ωB97M-V//r2SCAN+rVV10 gives the reaction HfCp(NMe2)3 → Hf(C5H5)(NMe2)2* + NMe2* (opening one of the surface's Si-O bonds; HfCp(NMe2)3 = (cyclopentadienyl)tris(dimethylamido)hafnium) on amorphous SiO$_{2}$ surface with a Si-CH$_{3}$ density of 4.1 nm⁻² (surface cell area 1.45 nm²) (remark: not checked against measurements; may include the release of crowding strain; one patch of a glass that a learned potential made; the slab may have a lower form) an E(adsorbed products) − E(separated reactants) of -0.64 eV.
r2SCAN+rVV10//rev-vdW-DF2 predicts that the reaction cyclo[CH(CH2CH3)CH2CH2CH2CH2]* → cyclo[C(CH2CH3)CH2CH2CH2CH2]* + H* on Ru(10-11) (remark: not checked against measurements) has a reaction energy relative to isolated adsorbed species, without coadsorbate interactions of -0.29 eV.
ωB97M-V//r2SCAN+rVV10 predicts that the reaction N-H* + APTES → N-Si(OEt)2(C3H8N)* + EtOH (APTES = (3-aminopropyl)triethoxysilane) on amorphous Si$_{3}$N$_{4}$ with 4.3 NH$_{2}$ and 4.3 NH per 100 Å² of surface (surface cell area 1.16 nm²) (remark: not checked against measurements; its edge-sharing tetrahedra may be unusually reactive; one patch of a glass that a learned potential made; the slab has a lower form) has an E(adsorbed products) − E(separated reactants) of -0.69 eV, a ΔE$_{rxn}$ (separated reactants → separated products) of -0.02 eV, an overall energy change from isolated reactants to isolated products (with annealing of the surface) of -0.30 eV and a by-product desorption energy of 0.66 eV.
r2SCAN+rVV10//rev-vdW-DF2 gives TiHCl* → TiCl* + H* on N/Ti-terminated TiN(100) (remark: this method puts whole depositions too far uphill) a reaction energy relative to isolated adsorbed species, without coadsorbate interactions of 1.23 eV.
rev-vdW-DF2 predicts that the elementary step Hf(HN(CH$_{3}$)$_{2}$)(NH$_{2}$)* ⟶ Hf(NH$_{2}$)* + HN(CH$_{3}$)$_{2}$* on Hf/N-terminated HfN(100) (remark: this method puts whole depositions too far uphill; the program warned about an electronic state) has a reaction energy relative to isolated adsorbed species, without coadsorbate interactions of 0.11 eV.
RPBE//rev-vdW-DF2 predicts that the splitting of surface-bound Si$_{2}$H$_{6}$ into surface-bound SiH$_{3}$SiH$_{2}$ and one hydrogen adatom on the Si termination of C54-TiSi$_{2}$(111) precovered with N(CH$_{3}$)$_{2}$ at an areal density of 3.7 nm⁻² (supercell area of 1.36 nm²) (remark: not checked against measurements; an adsorbed state may be short-lived; it may split as it lands) has a reaction energy relative to isolated adsorbed species, without coadsorbate interactions of 0.44 eV.
rev-vdW-DF2 predicts that the splitting of surface-bound N2H4 into 2 surface-bound NH2 fragments on molybdenum(110) with a pre-existing chlorine coverage of 8.9 atoms per nm² (lateral cell area: 1.12 nm²) (remark: not checked against measurements; the layer rearranges into a higher form than its reference, and a lower one may exist) has a reaction energy relative to isolated adsorbed species, without coadsorbate interactions of -1.73 eV.
RPBE//rev-vdW-DF2 gives C$_{2}$H$_{2}$(ads) → 2 CH(ads) on Ti$_{5}$Si$_{3}$(0001) with Si/Ti termination (remark: not checked against measurements; its magnetic state may differ from rev-vdW-DF2's; the program warned about an electronic state) a reaction energy relative to isolated adsorbed species, without coadsorbate interactions of 0.48 eV.